Simulation summary

* Ba4PBiO (I4mm), point defect v_P⁰, 35-atom simulation cell, with respect to the elemental phases: vdW-DF (remark: doubtful: it includes the strain energy of another functional's geometry) ΔEf 4.77 eV
* Hf2TaSe4Te2 (P3m1), point defect v_Ta⁰, 36-atom simulation cell, with respect to the elemental phases: DFT (r2SCAN) (remark: doubtful: it includes the strain energy of another functional's geometry) ΔEf 1.72 eV
* Hf4Nb2Al3C3 (C2/c), neutral Hf vacancy (site 1 of 2), 24-atom cell, from the pure elements: DFT (PBEsol) ΔEf 5.26 eV
* ordered Cd0.4Hg0.2Zn0.4Te (Cm), point defect v_Zn⁰ (site 1 of 2), 30-atom simulation cell, with respect to the elemental phases: DFT (PBEsol) (remark: doubtful: it relaxed to a cell whose proportions differ from the given one's by over 8%) ΔEf 1.98 eV
* Mg3RhAg (Cmcm), point defect C_i⁰, 30-atom simulation cell, with respect to the elemental phases: SCAN (remark: doubtful: it includes the strain energy of another functional's geometry) ΔEf 1.52 eV
* ZrS2Br2, point defect v_Zr⁰ in a sheet, 30-atom simulation cell, with respect to the elemental phases: r²SCAN+D3(BJ)-ATM (remark: doubtful: it includes the strain energy of another functional's geometry) ΔEf 8.26 eV
* Sr6SeTe5 (C2/m), point defect Se_Te⁰ (site 3 of 3), 36-atom simulation cell, with respect to the elemental phases: hybrid DFT (HSE06) (remark: doubtful: it includes the strain energy of another functional's geometry) ΔEf -0.49 eV
* RbNaAgSb (P21/m), point defect Ag_Sb⁰, 32-atom simulation cell, with respect to the elemental phases: SevenNet-l3i5+D3(BJ) (machine-learned potential) ΔEf 1.81 eV
* TaMo2 (I4/mmm), point defect Ta_Mo⁰, 27-atom supercell, Ta-rich conditions: DFT (r2SCAN) ΔEf -0.15 eV
* In5GaPSb5 (Cm), neutral In vacancy (site 5 of 5), 36-atom cell, from the pure elements: r²SCAN+D3(BJ) (remark: doubtful) ΔEf 2.39 eV
* Pd5SnSe2, neutral Se-on-Sn antisite in a sheet, 32-atom cell, from the pure elements: PET-MAD-S 1.6 (machine-learned potential) ΔEf 1.79 eV
* Y8CP3S4 (R-3m), point defect v_Y⁰ (next to 3 P and 3 S), 32-atom simulation cell, with respect to the elemental phases: OFR2 (remark: doubtful: it includes the strain energy of another functional's geometry) ΔEf 3.43 eV
* Ba2IrMnO6 (Fm-3m), point defect v_Ir⁰, 40-atom simulation cell, with respect to the elemental phases: r²SCAN+rVV10 (remark: doubtful) ΔEf 3.41 eV
* Hf3Ti2NbO10 (Cm), neutral Hf vacancy (site 1 of 3), 48-atom cell, from the pure elements: hybrid DFT (HSE06) (remark: doubtful: it includes the strain energy of another functional's geometry) ΔEf 1.42 eV
* PbSi2C3 (P3m1), point defect v_Si⁰ (site 1 of 4), 36-atom simulation cell, with respect to the elemental phases: rSCAN (remark: doubtful: it includes the strain energy of another functional's geometry) ΔEf 2.66 eV
* Cs4AuBr3 (Cmmm), neutral Br-on-Au antisite, 32-atom cell, from the pure elements: SevenNet-l3i5 (machine-learned potential) ΔEf -3.15 eV